r2SCAN+SOC predicts that free holes in As1 Cs1 H2 O4 (Fdd2) (remark: The holes are so heavy that they may hop rather than move in bands, which the calculation assumes) has a Seebeck coefficient at 600 K (doping 1e+18 per cm³) of 824 μV/K, a Seebeck coefficient at 600 K (doping 1e+19 per cm³) of 626 μV/K, a Seebeck coefficient at 600 K (doping 1e+20 per cm³) of 427 μV/K and a Seebeck coefficient at 600 K (doping 1e+21 per cm³) of 229 μV/K.

r2SCAN+rVV10 and r2SCAN predicts that Ba1 Cu1 La1 S1 Se2 (Cmcm) has a strongest infrared line of 266 cm-1, a strongest infrared line's intensity of 401 km/mol, a total infrared intensity of 1549 km/mol and a highest polar longitudinal frequency of 306 cm-1.

DFT-r2SCAN gives Bi2 Fe1 Pd1 Zr2 (I-42d) (calculated at 600 K) a lattice thermal conductivity (a) of 3.2 W/(m K), a lattice thermal conductivity (b) of 3.2 W/(m K) and a lattice thermal conductivity (c) of 3.2 W/(m K).

r2SCAN+U gives 8H-BaMnO3 (P63/mmc) (at 600 K) a lattice thermal conductivity of 2.3 W/(m K), an isotopically pure lattice thermal conductivity of 2.3 W/(m K), a lattice thermal conductivity in 100 nm grains of 2.1 W/(m K), a lattice thermal diffusivity of 0.79 mm²/s, an isochoric heat capacity of 2.94 MJ/(m³ K) and a heat capacity weighted anharmonic linewidth percent of frequency of 3.3.

HSE06+SOC predicts that holes in K2Mg(CO3)2·4H2O (P21/c) (remark: The holes are so heavy that they may hop rather than move in bands, which the calculation assumes) has a Seebeck coefficient at 900 K (doping 1e+18 per cm³) of 856 μV/K, a Seebeck coefficient at 900 K (doping 1e+19 per cm³) of 657 μV/K, a Seebeck coefficient at 900 K (doping 1e+20 per cm³) of 458 μV/K and a Seebeck coefficient at 900 K (doping 1e+21 per cm³) of 256 μV/K.

HSE06+SOC gives free holes in O4 Sn1 Ti1 (I-4m2) a Seebeck coefficient at 300 K (doping 1e+18 per cm³) of 740 μV/K, a Seebeck coefficient at 300 K (doping 1e+19 per cm³) of 541 μV/K, a Seebeck coefficient at 300 K (doping 1e+20 per cm³) of 344 μV/K and a Seebeck coefficient at 300 K (doping 1e+21 per cm³) of 154 μV/K.

HSE06+SOC gives conduction electrons in Al1 La3 Mg1 O8 Sr1 (Amm2) a Seebeck coefficient at 300 K (doping 1e+18 per cm³) of -410 μV/K, a Seebeck coefficient at 300 K (doping 1e+19 per cm³) of -219 μV/K and a Seebeck coefficient at 300 K (doping 1e+20 per cm³) of -74 μV/K.

DFT-r2SCAN predicts that K2 O6 Te1 Th1 (Fm-3m) (calculated at 600 K) has a cubic forces at classical thermal displacements percent of harmonic of 20, a four phonon percent of heat carrying phonons scattering of 27 and a tunnelling percent of conductivity of 15.

DFT-r2SCAN gives Ba4 O6 Rh1 (R-3c) a mean on site force constant (Ba) of 102 N/m, a mean on site force constant (Rh) of 425 N/m and a mean on site force constant (O) of 110 N/m.

r2SCAN+SOC gives electrons in BiCdO2Cl (P21/m) a highest power factor over relaxation time (300 K) of 6.4 ×10¹⁰ W/(m K² s), a highest power factor over relaxation time (600 K) of 16 ×10¹⁰ W/(m K² s) and a highest power factor over relaxation time (900 K) of 27 ×10¹⁰ W/(m K² s).

r2SCAN+rVV10 predicts that MnMoSe4 (P-6m2) (at 300 K) has a lattice thermal conductivity of 28 W/(m K), an isotopically pure lattice thermal conductivity of 30 W/(m K), a lattice thermal conductivity in 100 nm grains of 12 W/(m K), a lattice thermal diffusivity of 15 mm²/s, an isochoric heat capacity of 1.85 MJ/(m³ K) and a heat capacity weighted anharmonic linewidth percent of frequency of 0.48.

DFT-r2SCAN gives BaSi(PO4)2 (C2/m) a highest phonon frequency of 1264 cm-1, a highest longitudinal phonon frequency at gamma of 1264 cm-1, a mean phonon frequency of 527 cm-1, a Debye temperature of the mean phonon frequency of 1011 K, a widest phonon gap of 185 cm-1 and a zero point energy of 98.1 meV/atom.

r2SCAN+SOC gives free holes in Bi2 S1 Sr4 (Cmce) (remark: The undoped crystal's own electrons and holes change the coefficient by 10 μV/K or more up to 10¹⁸ per cm³ at 900 K, and the second set's often at heavier doping and lower temperature too. Those values hang on the gap, and on giving electrons and holes the same relaxation time. r2SCAN usually makes a gap too narrow. HSE06 gives these bands a gap of 0.62 eV) a highest power factor over relaxation time (300 K) of 3.3 ×10¹⁰ W/(m K² s), a highest power factor over relaxation time (600 K) of 9.3 ×10¹⁰ W/(m K² s) and a highest power factor over relaxation time (900 K) of 14 ×10¹⁰ W/(m K² s).

r2SCAN+rVV10 predicts that UO2(O2)·4H2O (C2/c) has a vibrational free energy (50 K) of 184 meV/atom, a vibrational free energy (100 K) of 182 meV/atom, a vibrational free energy (200 K) of 175 meV/atom, a vibrational free energy (298 K) of 163 meV/atom, a vibrational free energy (600 K) of 101 meV/atom and a vibrational free energy (1000 K) of -24 meV/atom.

r2SCAN and HSE06 gives monoclinic YbO(OH) a strongest infrared line of 184 cm-1, a strongest infrared line's intensity of 621 km/mol, a total infrared intensity of 2273 km/mol and a highest polar longitudinal frequency of 3809 cm-1.

DFT-r2SCAN gives Mg3 O8 Ta2 (Cmce) (calculated at 300 K) a lattice thermal conductivity (a) of 9.1 W/(m K), a lattice thermal conductivity (b) of 7.0 W/(m K) and a lattice thermal conductivity (c) of 9.0 W/(m K).